Computed values

alpha-quartz SiO$_{2}$ (P3$_{2}$21, trigonal), pair made of C incorporated on the Si sublattice and Ge incorporated on the Si sublattice (CSi–GeSi), charge -1, spin 1/2, about C1 symmetry, nucleus: O with 1 C at 1.40 Å and 1 Si at 1.62 Å, 4.07 Å from the atom with the most spin; HSE06 hybrid DFT (remark: this charge is never the stable one); principal ¹⁷O hyperfine value (smallest in size): -12.8 MHz; principal ¹⁷O hyperfine value (middle in size): -13.0 MHz; principal ¹⁷O hyperfine value (largest in size): -22.2 MHz; core-polarization part of the isotropic ¹⁷O hyperfine coupling: 2.19 MHz